Calculated properties

## Ca3Bi2Sb in P-31m, neutral Sb interstitial, 36-atom cell
r²SCAN results
largest shift of a host atom: 0.469 Å

## Si2CGe in Pmm2, orthorhombic, neutral missing germanium atom (site 3 of 3), 48-atom simulation cell, with respect to the elemental phases
r²SCAN results
formation energy: 0.31 eV

## BaNi3P2 in C2/m, monoclinic
PBEsol results
bulk modulus: 93 GPa

## Fe2Pt5Ni3 in P4/mmm, tetragonal
rMS-RPBEl results
density of states within about 0.4 eV of the Fermi level: 0.998 states/eV per atom
spin polarisation near the Fermi level: -45.17 %
largest spin moment on one atom: 3.121 μB

## Y3PtIn3Sn2, (10-10)-oriented film, ~13 Å thick, indexed on the ordered crystal's axes, outermost Sn replaced by Si
HSE06 results
work function: 3.33 eV

## (11-20) SrCuBi surface in R3m, rhombohedral, slab thickness = 6.9 Å
PBEsol results
electron affinity: 3.22 eV

## AlPSiS, 2D form
HSE12s results
remark: doubtful
ionization energy: 6.84 eV

## HfCoSi in Pnma, orthorhombic, neutral cobalt self-interstitial, 24-atom supercell
PBEsol results
density of states within about 0.4 eV of the Fermi level: 0.612 states/eV per atom

## VMoPt14 in P4/mmm, tetragonal
PBEsol+DMFT results
largest lasting moment of a d shell in the paramagnet: 0.773 μB
largest instantaneous moment of a d shell: 2.021 μB

## InSbSe in Cm, monoclinic, 2D form, number of layers: 1
rev-vdW-DF2 results
calculated smallest direct gap: 1.619 eV

## (010) Ti2Ni surface in Cmcm, orthorhombic, slab thickness = 8.6 Å
r²SCAN results
calculated band gap: 0.00 eV

## SrBiO3 in C2/c, monoclinic, tellurium-on-bismuth substitution (site 2 of 2), 1-in-8 replacement
HSE06 results
calculated widest gap near the Fermi level: 1.252 eV
calculated gap between filled and empty levels: 0.000 eV